Calculated properties

Task: estimate the v2-sregTM result for Zn2CdAl2Se6 in P1.
Answer: average electron effective mass 0.17 m_e

Q: What does hybrid DFT (HSE06) give for Ga3AlP3Sb in Amm2?
A: The lowest ω_opt(Γ) (< 0 if imaginary) is 58.29 cm-1.

Task: estimate the hybrid DFT (HSE06) result for YSc2S3 in P-3m1.
Answer: compression modulus 106 GPa

Q: What does DFT (r2SCAN) give for Zn2C3 in C2/m?
A: The calculated minimum direct energy gap is 1.527 eV.

Task: estimate the DFT-PBEsol result for LaPtSb in P3m1.
Answer: DOS within ~0.2 eV of E_F 0.422 states/eV per atom, average Fermi velocity 3.855 10⁵ m/s, isotropic shear modulus μ (Hill approximation) 33.44 GPa, Young's modulus (Voigt–Reuss–Hill average) 89.88 GPa, elastic constant C11 178.0 GPa and elastic constant C12 127.6 GPa

Q: What does optB88-vdW give for RuB in P-6m2 (remark: without LO-TO splitting)?
A: The highest Γ-point phonon frequency is 519 cm-1.

Task: estimate the RPA@r2SCAN result for V2CrMo2 in I4mm.
Answer: enthalpy of mixing ΔH_mix from the I4/mmm end members V2Cr3 and V2Mo3 18.61 meV atom⁻¹

Q: What does DFT-PBEsol give for Ag2SnGeBr6 in R3 (remark: without LO-TO splitting)?
A: The highest Γ-point phonon frequency is 165 cm-1.

Task: estimate the mBEEF result for Li2Al2SeS3 in C2.
Answer: average volume per atom 20.4 Å^3/atom

Q: What does hybrid DFT (HSE06) give for NbZrTa2Si2 in Fmm2?
A: The DOS within ~0.2 eV of E_F is 0.486 states/eV per atom.

Q: What does SevenNet-0 (machine-learned potential) give for Zn3In2Te2 in R-3m (remark: doubtful: it relaxed to a cell whose proportions differ from the given one's by over 8%)?
A: The average volume per atom is 26.2 Å^3/atom.

Q: What does HISS give for WRu4Al3 in P4/mmm?
A: The calculated bandgap energy is 0.00 eV.

Q: What does PET-MAD-S 1.6 (machine-learned potential) give for Ag5F4Br in I4/m?
A: The elastic constant C11 is 77.65 GPa, the elastic constant C12 is 68.57 GPa, the elastic constant C13 is 35.94 GPa, the elastic constant C33 is 78.06 GPa and the elastic constant C44 is -4.75 GPa.

Task: estimate the r2SCAN0 result for Mg3BN3 in P4/mmm (+3% biaxial strain in the (001) plane, other dimensions held).
Answer: calculated bandgap energy 2.08 eV

Task: estimate the DFT (r2SCAN) result for ordered Ba0.25Ca0.75S in Cmmm.
Answer: a-axis length 8.360 Å, length of lattice vector b 11.79 Å, length of lattice vector c 4.160 Å, mass density 3.124 g/cm³ and mean NN distance 2.893 Å

Q: What does r2SCAN+D4 give for Ba4As2HBr in R-3m (+3% biaxial strain in the (0001) plane, other dimensions held)?
A: The lowest ω_opt(Γ) (< 0 if imaginary) is 29.39 cm-1, the average high-frequency dielectric constant is 5.610 and the mean long-wavelength refractive index is 2.369.

Q: What does DFT-PBEsol give for FeCoB in Ima2?
A: The calculated bandgap energy is 0.00 eV.

Q: What does DFT-PBEsol give for ordered Sn0.25Si0.25Ge0.5 in C2/m?
A: The formation energy per atom is 0.06 eV/atom.

Task: estimate the hybrid DFT (HSE06) result for CrRh in Pmma (at 2 GPa).
Answer: calculated bandgap energy 0.00 eV

Task: estimate the DFT (r2SCAN) result for Ga2Si2O7 in C2/m.
Answer: average volume per atom 10.4 Å^3/atom

Task: estimate the hybrid DFT (HSE06) result for ZrRuAl2 in F-43m.
Answer: calculated bandgap energy 0.65 eV

Task: estimate the DFT (r2SCAN) result for Re4S4TeSe3 in R3m.
Answer: formation energy per atom -0.54 eV/atom

Q: What does AM05 give for MnFeSi4 in P4/mmm?
A: The net spin moment is 0.03 μ_B/atom.

Q: What does DFT-PBEsol give for rhombohedral BiAlO3 in R3c (+1.6% biaxial strain in the (11-20) plane)?
A: The lowest ω_opt(Γ) (< 0 if imaginary) is 75.90 cm-1, the average high-frequency dielectric constant is 6.062 and the mean long-wavelength refractive index is 2.462.